| formula | symmetry | theory | color coordinate L* | a* | b* (CIELAB color) | C*ab |
|---|---|---|---|---|---|---|
| AuSn3P2 | I4/mmm | DFT-r2SCAN | 87 | 3 | -3 | 4 |
| Sc6RhGa5 | Cmmm | DFT-r2SCAN | 78 | 0.00 | 4 | 4 |
| W2AlGe3 | P4mm | DFT-r2SCAN | 75 | 2 | 1 | 2 |
| Pd5AuSi | P4/mmm | DFT-r2SCAN | 80 | 2 | 6 | 6 |
| PtCuAu2 | P4mm | DFT-r2SCAN | 83 | 0.00 | 6 | 6 |
| TaPtAl | I4mm | DFT-r2SCAN | 78 | 2 | 4 | 4 |
| Y2MgCu4Ga3 | P-4m2 | DFT-r2SCAN | 78 | 12 | 17 | 21 |
| SrYCuSi3 | Fmmm | DFT-r2SCAN | 72 | -2 | 4 | 5 |